Computed values

An In atom (bonded to 5 O; 3.98 Å from the defect) at an O vacancy holding two H (charge +2; as one H on metal and a hydroxyl; the missing O was bonded to 1 In, 1 Ga and 1 Zn; nearest metals Ga at 1.8 Å, In at 2.1 Å, Zn at 2.6 Å, Ga at 3.1 Å and Zn at 3.8 Å) in amorphous InGaZnO4 of low density (4.75 g/cm³) was studied in DFT (r2SCAN) (remark: such values missed their lab check, which had only other elements; a learned potential made the glass), where its C_Q(¹¹⁵In) equals 425 MHz and its asymmetry parameter η of the electric field gradient tensor equals 0.26.
Within B2GP-PLYP-D3(BJ)//ωB97X-D3(BJ), the gas-phase dissociative ionization e⁻ + GeMe2(NMe2) → GeMe(NMe2) + CH3⁺ + 2 e⁻ (remark: not checked against measurements) is found to have a thermodynamic threshold (T = 0 K) of 11.20 eV.
LuRu [Pm-3m, No. 221] (r2SCAN-relaxed structure) was studied in DFT (r2SCAN), where its areal ballistic conductance for transport normal to the (001) plane equals 0.984 ×10¹⁵ S/m², its areal ballistic conductance for transport normal to the (110) plane equals 1.09 ×10¹⁵ S/m² and its areal ballistic conductance for transport normal to the (111) plane equals 1.11 ×10¹⁵ S/m².
Me-amd* + SiH* formation from SiHN(C(CH3)(NCH3))(CH3)* on a (111)-oriented Cu surface (Me-amd: N,N'-dimethylacetamidinate) was studied in optB88-vdW//rev-vdW-DF2 (remark: not checked against measurements), where its surface reaction energy ΔE, each adsorbate in its own cell equals 0.35 eV.
A Cl atom (bonded to Al; accepting an H bond from O) of intact adsorbed AlMe2Cl on fully oxygen-covered TiN(111), with the O adatoms extending the N sublattice and a third of them carrying H (surface concentration Γ = 1.08 nm⁻²) was studied in r2SCAN on r2SCAN+rVV10 geometries (remark: an idealized termination; the hole is probably overscreened in this small cell), where its Cl Bader charge (core-hole state, incl. hole charge) equals -0.01 e and its change in adsorbate Bader electron population from the ground state to the core-hole state (overestimates electron transfer) equals 0.21.
a free pair of neutral manganese and zinc atoms (ΔE = E_pair − ΣE_atom, lowest electronic state identified) was studied in scalar-relativistic MP2 (remark: not checked against measurements), where its interatomic potential at 0.6 Å equals 635.8 eV, its interatomic potential at 0.7 Å equals 366.1 eV, its interatomic potential at 0.8 Å equals 223.7 eV, its interatomic potential at 0.9 Å equals 140.2 eV, its interatomic potential at 1 Å equals 87.51 eV and its interatomic potential at 1.1 Å equals 56.51 eV.
Within CCSD(T)//ωB97X-D3(BJ), the electron-induced loss of a singly charged chlorine cation from gas-phase SiFClBr2 leaving neutral SiFBr2 and 2 free electrons (remark: not checked against measurements) is found to have a thermodynamic threshold (T = 0 K) of 17.59 eV.
near-interfacial nitrogen vacancy in the Si2N2O/Si(001) system (3-coordinated site (all Si) in amorphous Si2N2O, 2.6 Å away from interface 2) was studied in hybrid DFT (HSE06) (remark: one site in one model; the defect moves or rebonds away from this site), where its total spin moment in charge state 0 equals 1 Bohr magnetons, its nearest Si–Si spacing across the vacancy for q = 0 equals 3.06 angstrom and its peak single-atom spin from Hirshfeld population analysis, on Si, in the 0 charge state equals 0.53 Bohr magnetons.
Within rev-vdW-DF2, the band of the O-H stretch of hydrogen-bonded OH bonded to Si (the higher in wavenumber of 2 such; one mode per cell) at the reacting site before the step O-Hf(C5H5)(NMe2)2* → O-HfH(C5H5)(NMe2)* + MeN=CH2 (earlier: HfCp(NMe2)3 binds at O-H and loses NMe2 as HNMe2) on hydroxylated α-cristobalite SiO2(101) (single silanols, 4.9 OH/nm²) (1.6 nm² supercell) (remark: such values missed their lab check in r2SCAN+rVV10) is found to have a wave number (harmonic) of 3344 cm⁻¹.
Within B2GP-PLYP-D3(BJ)//ωB97X-D3(BJ), the gas-phase dissociative electron attachment e⁻ + SiCl(NMe2) → Si(NMe2)⁻ + Cl (remark: not checked against measurements; a ground state's spin is unsure) is found to have a thermodynamic threshold (T = 0 K) of 4.38 eV.
Beryllium replacing boron (Be_B) in cubic boron nitride was studied in hybrid DFT (HSE06) (remark: may be too deep; the host's gap may be too narrow; a less sure level; not checked against measurements), where its charge-state transition level (0/-) referenced to the VBM equals 0.47 eV and its charge-state transition level (0/-) under the CBM equals 5.32 eV. Experimentally, BN (cubic, F-43m) has a defect level above the valence band of 0.23 eV (for Be, acceptor, activation energy). Experimentally, BN (zinc blende, F-43m) has a defect level above the valence band of 0.3 eV (for Be, acceptor, activation energy, electrical measurements).
the aqueous conversion of [Cu(C7H6N2)(OH)(H2O)3]⁺ (square pyramidal, doublet, ligand bound by 1 ring N, protonated at ring N) to [Cu(C7H6N2)(OH)(H2O)3]⁺ (trigonal bipyramidal, doublet, ligand bound by 1 ring N, protonated at ring N) (ligand, in any protonation state: benzimidazole) was studied in ωB97M-V/SMD//B3LYP-D4 with 12 explicit outer waters and a learned potential's vibrations (remark: not checked against measurements; unsure by about 10 kJ/mol), where its standard Gibbs energy difference (products − reactants) at 25 °C equals 2.0 kJ/mol.
the first transition state in the aqueous oxidation of the Si-Ge bond of SiH(GeH3)(OH)-GeH3 (a cluster model of SiGe) by H2O2 (3 further explicit waters, etchant at 1 mol/L, multistep oxidation; at this point: Si-O forms and H transfer) was studied in B3LYP-D4/C-PCM, where its interatomic distance r(Si-Ge) for the bond to the departing group equals 2.407 angstrom, its magnitude of the imaginary vibrational frequency equals 334 cm⁻¹, its Si-O distance (forming bond) equals 2.001 angstrom and its ∠(forming bond, bond to LG) equals 85 degrees.
Within r2SCAN+rVV10, MeOH adsorbed on bare β-Si3N4(0001) (coverage 0.67 per nm², reacted: split into CH3O (on Si) and H (on N), 1 O-H bond opened) (remark: the surface is metastable, as it has a lower form) is found to have a nonlocal vdW term of the adsorption energy of -0.18 eV.
Within RPBE//r2SCAN+rVV10, the ligand transfer F* + Al(CH3)3 → CH3* + AlF(CH3)2, which hands CH3 to a top La atom (originally bonded to 9 F) on LaF3(0001) (1.33 nm² cell) (remark: r2SCAN+rVV10 missed its lab check on barriers; a higher saddle may lie on the way; a lower path may exist; the ligand ends on another atom) is found to have a maximum energy climb along the path through desorption, from any state to a later one of 1.50 eV.
outward O diffusion at Al-terminated θ-CuAl2(001) (1.4 O atoms/nm², from the lowest-energy site at a depth of 2.15–5 Å to the lowest-energy site within 2.15 Å below the surface) was studied in rev-vdW-DF2 + harmonic transition-state theory (remark: not checked against measurements), where its lg(k/s⁻¹) at 200 °C equals 0.9, its lg(k/s⁻¹) at 300 °C equals 3.0 and its lg(k/s⁻¹) at 400 °C equals 4.5.
The gold–vacancy complex (Au_Co–Vac_Co) in CaF2-type cobalt disilicide (at the lowest point of the migration energy curve) was studied in DFT (r2SCAN) (remark: not checked against measurements), where its trace of the relaxation volume tensor equals 7.3 Å3.
Within ωB97M-V//ωB97X-D3(BJ), gas-phase bond cleavage in SeO2Cl⁻ yielding SeO2 + Cl⁻ (remark: not checked against measurements) is found to have a reaction energy for dissociation at 0 K of 1.55 eV.
Within CCSD(T)//PBE0-D3(BJ), the gas-phase reaction SnCl3(NEtMe) → SnCl3 + NEtMe (remark: not checked against measurements) is found to have an enthalpy of bond dissociation at 298 K of 257.7 kJ/mol.
Cobalt replacing gallium (Co_Ga) in beta-gallium oxide [C2/m, No. 12] (charge +1, spin 1/2, on the Ga site with 6 O at a mean 2.00 Å, about Cs symmetry, nucleus: Ga with 4 O at 1.83 to 1.91 Å, 3.4 Å from the atom with the most spin, mean of 2 alike) was studied in DD-PBE0 on HSE06 geometries (remark: the isotropic part lacks core polarization), where its isotropic hyperfine parameter a(⁶⁹Ga) equals 7.73 MHz and its ⁶⁹Ga anisotropic hyperfine parameter b (A∥ = a + 2b) equals 0.62 MHz.
gaseous RhHCl (name: chlorohydridorhodium) was studied in B2GP-PLYP-D3(BJ)//ωB97X-D3(BJ) (remark: not checked against measurements; spin-contaminated), where its vertical electron affinity (VEA) equals 1.44 eV.
Within ωB97M-V//ωB97X-D3(BJ), the gas-phase dissociation CoHCl⁻ → CoCl + H⁻ (remark: not checked against measurements) is found to have a reaction energy for dissociation at 0 K of 3.93 eV.
Within DFT (r2SCAN), an O atom (bonded to 3 In and 1 Ga; 2.54 Å from the defect) at an O vacancy holding one H (charge +1; as H on metal; the missing O was bonded to 3 In; nearest metals In at 2.1 Å, In at 2.2 Å, In at 2.4 Å, In at 3.1 Å and In at 3.2 Å) in amorphous indium gallium zinc oxide with an atomic ratio of In:Ga:Zn = 4:2:3 (remark: not checked against measurements; a learned potential made the glass; without the cell's charged background, about 0.2 eV higher per unit of positive charge; with the core hole its sign may differ) is found to have an O 1s XPS binding energy shift (initial-state approximation) referenced to the mean of all O sites in the defect-free film of 0.05 eV and an initial-state O 1s core-level shift (CLS) from the same atom's binding energy in the pristine structure of 0.32 eV.
The reaction HfCp(OMe)3 → Hf(C5H5)(OMe)2* + OMe* (HfCp(OMe)3 = (cyclopentadienyl)trimethoxohafnium) on amorphous Al2O3 with 7.2×10¹⁴ OH/cm² (1.11 nm² surface unit cell) was studied in HSE06-D3(BJ)//r2SCAN+rVV10 (remark: r2SCAN+rVV10 missed its lab check on barriers; a lower path may exist; crowded by its periodic images; one patch of a glass that a learned potential made; the slab has a lower form), where its energy barrier with respect to the adsorbed state equals 0.59 eV and its TS energy relative to separated reactants equals -1.38 eV.